Calculated properties

LiAg2BiCl6 in R3, no. 146 | DFT-PBEsol | effective mass of electrons 0.81 m_e